Simulation summary

PBEsol run on MoRb4S4 (P-43m, cubic) finished: maximum local spin moment = 1.295 Bohr magnetons
rVV10 run on AgCN4H4 (P-1), neutral H vacancy (site 3 of 4), 40-atom cell (remark: doubtful: differences from other cells or methods may come from unequal k-meshes, smearings or other settings) finished: maximum local spin moment = 0.188 Bohr magnetons
LDA run on VTa2O6(010) surface (C2/m, monoclinic), film 7.4 angstroms in thickness finished: maximum local spin moment = 2.546 Bohr magnetons
PBEsol run on Rb2FeSe2O6 (R-3m) finished: maximum local spin moment = 3.493 Bohr magnetons
HSE06 run on GaNiO3(110) surface (R-3, rhombohedral), film 8.0 angstroms in thickness finished: maximum local spin moment = 0.986 Bohr magnetons
LDA+U run on NaFeSe2O8 (C2/m) finished: maximum local spin moment = 4.169 Bohr magnetons
r²SCAN run on pyrochlore Pt2Nd2O7 finished: maximum local spin moment = 2.678 Bohr magnetons
HSE06 run on InFe2Nb(110) surface (Fm-3m, cubic), film 4.3 angstroms in thickness finished: maximum local spin moment = 3.256 Bohr magnetons
r²SCAN run on elpasolite CrNaRb2F6(110) surface, film 11.9 angstroms in thickness finished: maximum local spin moment = 2.548 Bohr magnetons
AK13 run on AlCr3Mn2Se8 (R-3m, rhombohedral) finished: maximum local spin moment = 4.424 Bohr magnetons
AM05 run on wolframite-type NiMoO4 (P2/c), Ta substituting for Mo, 1 in 4 finished: maximum local spin moment = 1.391 Bohr magnetons
HISS run on AuURbTe3(110) surface (Cmcm, orthorhombic), film 4.2 angstroms in thickness finished: maximum local spin moment = 2.331 Bohr magnetons